Calculations on ordered TlGaSe1.5Te0.5 (R3m, #160) (under biaxial strain of +2.4% in the (0001) plane, other dimensions fixed) with PBE0+SOC yield a calculated Eg of 0.72 eV.
Calculations on CsYTlInI6 (R3, #146) with DD-PBE0 yield a calculated Eg of 4.04 eV.
With LDA+U, we obtain for Rb3Cu2I5 (Immm, #71) a calculated Eg of 2.31 eV.
Calculations on ordered AlAs0.25Sb0.75 (P3m1, #156) with hybrid DFT (HSE06) yield a calculated Eg of 0.93 eV.
Calculations on Co2NiAl2 (R3m, #160) with hybrid DFT (HSE06) yield a calculated Eg of 0.00 eV.
Calculations on Sc2Se3 (P-3m1, #164) with r²SCAN+D3(BJ) yield a calculated Eg of 1.46 eV. As measured, Sc2Se3 (Fddd) has a band gap of 2.13 eV.
Calculations on Fe3Si (Fm-3m, #225) (-2.4% [001] uniaxial strain, lateral dimensions fixed) with DFT (PBEsol) yield a calculated Eg of 0.00 eV. As measured, unstrained Fe3Si (Fm-3m) has a band gap of 0 eV (metallic, no gap).
Calculations on NbW3Al4 (Pm, #6) with hybrid DFT (HSE06) yield a calculated Eg of 0.00 eV.